DFT results

* SnO2 (P42/mnm) with Se on 3.12% of the O sites (1.7×10²¹ cm⁻³), periodic array of neutral dopants, at the undoped r2SCAN lattice, site symmetry m, no spin-orbit coupling: r2SCAN meta-GGA (remark: not checked against measurements; another form is close in energy, and other methods may prefer it) theoretical second-lowest gap impurity band, mean position relative to the valence band maximum 0.74 eV, theoretical bottom of the second-lowest impurity band in the gap above the valence band edge 0.70 eV, theoretical top of the second-lowest impurity-state band lying in the gap relative to the valence band maximum 0.78 eV, occupation of the second-lowest in-gap impurity band 100 %, Se projection of the second impurity band up from the bottom of the gap 44 %, Se-neighbor weight of the next-to-lowest impurity band in the gap 5 %
* cerium-doped GeO₂ in the rutile (P42/mnm) structure (Ce on 6.25% of Ge sites, 2.2×10²¹ Ce atoms per cm³), q = 0 dopants in a periodic supercell, undoped-host r2SCAN lattice parameters, site symmetry D2h, scalar-relativistic: LAK on r2SCAN geometries (remark: not checked against measurements; another form is close in energy, and other methods may prefer it) theoretical second-lowest gap impurity band, mean position relative to the valence band maximum 3.14 eV, theoretical bottom of the second-lowest impurity band in the gap above the valence band edge 3.13 eV, theoretical top of the second-lowest impurity-state band lying in the gap relative to the valence band maximum 3.15 eV, occupation of the second-lowest in-gap impurity band 0.0 %, Ce projection of the second impurity band up from the bottom of the gap 97 %, Ce-neighbor weight of the next-to-lowest impurity band in the gap 2 %